Simulation summary

A sheet of Hf₂TaS₃Se₃ (R3) (1 layer) was studied in r2SCAN+rVV10 (remark: doubtful), where its electron work function equals 5.03 eV.